Simulation summary

crystal	space group	system	method	remark	result	observed
HfNb₃N₄ (hafnium niobium nitride)	P6̄m2	neutral N-site vacancy (V_N) (next to 6 Nb), supercell of 32 atoms	GGA-PBEsol	-	average outward relaxation of the first-neighbor shell around the defect 0.000 angstrom; maximum displacement of a host atom from its unrelaxed position 0.043 angstrom	-
AgAl₅ intermetallic	C2/m	(100) face, t_film = 7.1 Å	PW91	doubtful: it includes the strain energy of another functional's geometry	surface energy γ 0.8 J m-2	-
ilmenite-type MnNiO₃	-	Mg at the Mn position (Mg_Mn), 12.5% Mg doping	GGA-PBE	not the ground state	unit-cell parameter a 4.966 angstrom; cell parameter along the c axis 13.55 angstrom; mean distance between the dopant and its 6 nearest neighbours 2.066 angstrom; volume change per atom -0.510 %	-
ordered ZnS₀.₇₅Se₀.₂₅(112̄0)	P3m1	t_film = 3.8 Å	HSE	-	theoretical bandgap energy 4.2 eV	-
TaWS₄ (tantalum tungsten sulfide)	P6̄m2	Nb at the Ta position (Nb_Ta), 1/4 substitution	vdW-DF-C09	-	electronic DOS in a window of about ±0.4 eV centered on the Fermi energy 0.338 states/eV per atom	-
FeTi₂S₄ (iron titanium sulfide)	C2/m	(001) face, t_film = 5.1 Å	GGA-PBEsol	doubtful	mean nearest-neighbour (NN) spacing 2.238 angstrom; slab thickness d between the centres of the outermost atoms 4.436 angstrom; smallest interatomic separation 2.201 angstrom	-
HgZrS3	R-3c	(11-20) surface, 9.9 Å film	WC	doubtful: it includes the strain energy of another functional's geometry	surface energy γ 0.6 J m-2	-
Fe₃Ga intermetallic	P4/mmm	Al at the Ga position (Al_Ga), -0.75% (001) epitaxial strain, dopant fraction 1/8	GGA-PBEsol	-	unit-cell parameter a 3.591 angstrom; cell parameter along the c axis 3.609 angstrom; mean distance between the dopant and its 12 nearest neighbours 2.544 angstrom; volume change per atom 0.022 %	-
NaOH	-	sheet	revTPSS	-	electron affinity (EA) 1.2 eV	-
MoSSe	P3̄m1	2D sheet, 1 ML	HSE06@PBE	-	theoretical minimum vertical band gap 2.311 eV	-
K₃SbSe₄	R3c	Cl at the Se position (Cl_Se) (4-fold site), 1/16 substitution	GGA-PBEsol	-	net spin magnetization integrated over the cell 0.996 Bohr magnetons; highest spin magnetic moment among all atomic sites 0.139 Bohr magnetons	-
Cd2Zn2Se3S	Fmm2	-	PET-OMat-S (machine-learned potential)	-	K0 52 GPa	-
Ta	Im3̄m	-	GGA-PBEsol	-	electronic DOS in a window of about ±0.4 eV centered on the Fermi energy 1.301 states/eV per atom	-
Ba₂TiSnO₆ (barium titanium tin oxide)	Amm2	neutral O-site vacancy (V_O) (next to 1 Sn and 1 Ti), relative to the pure elements, supercell of 40 atoms	WC	doubtful: it includes the strain energy of another functional's geometry	ΔEf 4.2 eV	-
In₃P₂Sb	P3m1	-	PET-MAD-S 1.6 (machine-learned potential)	-	lowest zone-center optical phonon frequency (negative if imaginary) 39.45 cm⁻¹	-
WGe (tungsten germanide)	P2₁3	P at the Ge position (P_Ge), 25% P doping	revTPSS	-	electronic DOS in a window of about ±0.4 eV centered on the Fermi energy 0.581 states/eV per atom	-
Si₂CGe(112̄0)	R3m	t_film = 10.0 Å	GGA-PBEsol	-	workfunction 4.5 eV	-
HfSnO₄ (hafnium tin oxide)	P4̄m2	-	GGA-PBE	-	theoretical max. energy gap near EF 1.762 eV; theoretical gap between the highest occupied and lowest unoccupied levels 1.762 eV	-
ZrGeTe₄	Cmc2₁	Sb at the Te position (Sb_Te) (site 1 of 4), 1/24 substitution	PBE+D3(BJ)	-	substitutional energy 0.7 eV	-
zinc-blende SiGe	F-43m	(110) surface, 7.8 Å film, hydrogen-capped	r²SCAN	-	theoretical minimum vertical band gap 1.481 eV	-
WVS₄ (tungsten vanadium sulfide)	P6̄m2	neutral Li at an interstitial site (Liᵢ), relative to the pure elements, supercell of 24 atoms	r2SCAN+D3(BJ)	doubtful: the cells may differ in a second way, such as a distortion that only some of them made, so their differences needn't come from the stated change	ΔEf -2.1 eV	-
TiSi₂ (titanium silicide)	-	(010) slab, about 8 Å thick, with aluminum in place of the outermost silicon	LDA	-	workfunction 4.5 eV	-
ordered Hf₀.₅Ti₀.₅O₂	P2/c	-	LDA	-	theoretical bandgap energy 2.8 eV	Hf0.5Ti0.5O2 (orthorhombic, Pbcn): optical gap 3.42 eV (nanostructure, nanocrystalline sputtered film, allowed indirect transition, optical transmission)
CoNi₂Si₆ (cobalt nickel silicide)	Immm	(100) face, t_film = 5.6 Å	LDA	doubtful	electronic DOS in a window of about ±0.2 eV centered on the Fermi energy 0.493 states/eV per atom	-